| crystal | symmetry | functional | result |
|---|---|---|---|
| HfTiCSe | P-3m1 | DFT (r2SCAN) | mean Bader atomic volume of hafnium 12.3 Å³; mean Bader atomic volume of titanium 9.4 Å³; mean Bader atomic volume of carbon 14.5 Å³; mean Bader atomic volume of selenium 22.5 Å³ |
| AlMnMoC | P$\bar{3}$m1 | DFT (r2SCAN) | mean Bader atomic volume of molybdenum 15.8 Å³; mean Bader atomic volume of manganese 11.4 Å³; mean Bader atomic volume of aluminum 12.7 Å³; mean Bader atomic volume of carbon 9.2 Å³ |
| Cs3Co2Cl8 | R-3m | r2SCAN+U+rVV10 | mean Bader atomic volume of cesium 37.6 Å³; mean Bader atomic volume of cobalt 12.0 Å³; mean Bader atomic volume of chlorine 34.1 Å³ |
| HfGa$_{2}$Ba$_{3}$O$_{8}$ | P$\bar{3}$m1 | DFT (r2SCAN) | mean Bader atomic volume of barium 23.5 Å³; mean Bader atomic volume of gallium 8.8 Å³; mean Bader atomic volume of hafnium 9.7 Å³; mean Bader atomic volume of oxygen 15.1 Å³ |
| FeTeS | Pmn21 | DFT (r2SCAN) | mean Bader atomic volume of iron 10.7 Å³; mean Bader atomic volume of tellurium 22.5 Å³; mean Bader atomic volume of sulfur 18.7 Å³ |
| Bi$_{7}$In$_{6}$Ba$_{4}$ | Im$\bar{3}$m | r2SCAN+rVV10 | mean Bader atomic volume of barium 29.4 Å³; mean Bader atomic volume of indium 31.9 Å³; mean Bader atomic volume of bismuth 36.9 Å³ |
| InMgBa$_{2}$ | Imm2 | DFT (r2SCAN) | mean Bader atomic volume of barium 35.1 Å³; mean Bader atomic volume of magnesium 31.9 Å³; mean Bader atomic volume of indium 53.6 Å³ |
| MoNiO$_{4}$ | P2$_{1}$/c | r2SCAN+U | mean Bader atomic volume of nickel 8.9 Å³; mean Bader atomic volume of molybdenum 10.8 Å³; mean Bader atomic volume of oxygen 14.1 Å³ |
| Au$_{2}$BaGe | I$\bar{4}$m2 | DFT (r2SCAN) | mean Bader atomic volume of barium 26.6 Å³; mean Bader atomic volume of gold 30.6 Å³; mean Bader atomic volume of germanium 19.5 Å³ |
| Ga$_{2}$In$_{2}$Au | P4/mbm | DFT (r2SCAN) | mean Bader atomic volume of gold 25.4 Å³; mean Bader atomic volume of indium 23.4 Å³; mean Bader atomic volume of gallium 17.2 Å³ |
| Ba$_{2}$AsSe$_{4}$ | P2$_{1}$/m | r2SCAN+rVV10 | mean Bader atomic volume of barium 27.4 Å³; mean Bader atomic volume of arsenic 18.9 Å³; mean Bader atomic volume of selenium 34.3 Å³ |
| Zn$_{3}$PdTi$_{2}$ | Cmmm | DFT (r2SCAN) | mean Bader atomic volume of titanium 11.9 Å³; mean Bader atomic volume of palladium 18.2 Å³; mean Bader atomic volume of zinc 15.8 Å³ |
| Rh$_{5}$Sr$_{6}$O$_{15}$ | R32 | DFT (r2SCAN) | mean Bader atomic volume of strontium 16.5 Å³; mean Bader atomic volume of rhodium 11.4 Å³; mean Bader atomic volume of oxygen 13.1 Å³ |
| TaMnNi | Imma | DFT (r2SCAN) | mean Bader atomic volume of tantalum 15.4 Å³; mean Bader atomic volume of manganese 11.9 Å³; mean Bader atomic volume of nickel 13.0 Å³ |
| AlInSrF$_{6}$ | P312 | DFT (r2SCAN) | mean Bader atomic volume of strontium 18.0 Å³; mean Bader atomic volume of indium 31.6 Å³; mean Bader atomic volume of aluminum 3.0 Å³; mean Bader atomic volume of fluorine 16.9 Å³ |
| Nb$_{3}$CsSBr$_{7}$ | P2$_{1}$/c | r2SCAN+rVV10 | mean Bader atomic volume of cesium 36.4 Å³; mean Bader atomic volume of niobium 14.0 Å³; mean Bader atomic volume of sulfur 20.0 Å³; mean Bader atomic volume of bromine 32.5 Å³ |
| Tl$_{2}$NaPS$_{4}$ | I$\bar{4}$2m | r2SCAN+rVV10 | mean Bader atomic volume of sodium 10.0 Å³; mean Bader atomic volume of thallium 28.4 Å³; mean Bader atomic volume of phosphorus 10.7 Å³; mean Bader atomic volume of sulfur 30.1 Å³ |
| PtNi | R$\bar{3}$m | DFT (r2SCAN) | mean Bader atomic volume of nickel 10.7 Å³; mean Bader atomic volume of platinum 16.1 Å³ |
| Ru$_{2}$NdBa$_{3}$O$_{9}$ | P6$_{3}$/m | DFT (r2SCAN) | mean Bader atomic volume of barium 23.5 Å³; mean Bader atomic volume of neodymium 15.7 Å³; mean Bader atomic volume of ruthenium 9.9 Å³; mean Bader atomic volume of oxygen 13.6 Å³ |
| Cu$_{2}$LaAsN | Cmcm | DFT (r2SCAN) | mean Bader atomic volume of lanthanum 19.4 Å³; mean Bader atomic volume of copper 12.5 Å³; mean Bader atomic volume of arsenic 20.6 Å³; mean Bader atomic volume of nitrogen 13.2 Å³ |
| BiK$_{7}$O$_{2}$ | Cmmm | r2SCAN+rVV10 | mean Bader atomic volume of potassium 24.4 Å³; mean Bader atomic volume of bismuth 90.2 Å³; mean Bader atomic volume of oxygen 22.1 Å³ |
| CoPt2O6 | P-31m | r2SCAN+U | mean Bader atomic volume of cobalt 8.9 Å³; mean Bader atomic volume of platinum 11.9 Å³; mean Bader atomic volume of oxygen 10.6 Å³ |
| ZnAu$_{4}$Sc$_{2}$Y | R$\bar{3}$m | DFT (r2SCAN) | mean Bader atomic volume of yttrium 15.2 Å³; mean Bader atomic volume of scandium 10.9 Å³; mean Bader atomic volume of gold 26.6 Å³; mean Bader atomic volume of zinc 13.7 Å³ |
| InNaCs$_{2}$P$_{2}$ | Ibam | r2SCAN+rVV10 | mean Bader atomic volume of cesium 38.8 Å³; mean Bader atomic volume of sodium 9.8 Å³; mean Bader atomic volume of indium 20.4 Å³; mean Bader atomic volume of phosphorus 38.0 Å³ |
| Ba$_{4}$As$_{2}$IBr | P2/m | r2SCAN+rVV10 | mean Bader atomic volume of barium 30.5 Å³; mean Bader atomic volume of arsenic 47.7 Å³; mean Bader atomic volume of iodine 54.0 Å³; mean Bader atomic volume of bromine 46.6 Å³ |
| VNpLiO$_{6}$ | P$\bar{1}$ | r2SCAN+U | mean Bader atomic volume of lithium 3.4 Å³; mean Bader atomic volume of neptunium 14.9 Å³; mean Bader atomic volume of vanadium 7.5 Å³; mean Bader atomic volume of oxygen 17.0 Å³ |
| Pb$_{3}$Xe$_{11}$F$_{58}$P$_{6}$ | C2/m | r2SCAN+rVV10 | mean Bader atomic volume of lead 19.2 Å³; mean Bader atomic volume of phosphorus 2.2 Å³; mean Bader atomic volume of xenon 32.3 Å³; mean Bader atomic volume of fluorine 14.3 Å³ |
| UNaICl$_{4}$ | C2/m | r2SCAN+U | mean Bader atomic volume of sodium 10.1 Å³; mean Bader atomic volume of uranium 20.0 Å³; mean Bader atomic volume of iodine 52.4 Å³; mean Bader atomic volume of chlorine 36.5 Å³ |
| Ba$_{4}$SbOTe | Cmcm | r2SCAN+rVV10 | mean Bader atomic volume of barium 30.1 Å³; mean Bader atomic volume of antimony 57.5 Å³; mean Bader atomic volume of oxygen 16.8 Å³; mean Bader atomic volume of tellurium 54.6 Å³ |
| C14H14MnN10 | P21/c | r2SCAN+rVV10 | mean Bader atomic volume of manganese 9.8 Å³; mean Bader atomic volume of carbon 9.9 Å³; mean Bader atomic volume of nitrogen 13.9 Å³; mean Bader atomic volume of hydrogen 6.4 Å³ |
| CuCs$_{2}$F$_{4}$ | Cmce | r2SCAN+U | mean Bader atomic volume of cesium 34.0 Å³; mean Bader atomic volume of copper 9.5 Å³; mean Bader atomic volume of fluorine 14.5 Å³ |
| Al$_{4}$Mn$_{5}$V | P4/mmm | DFT (r2SCAN) | mean Bader atomic volume of vanadium 11.8 Å³; mean Bader atomic volume of manganese 15.8 Å³; mean Bader atomic volume of aluminum 12.3 Å³ |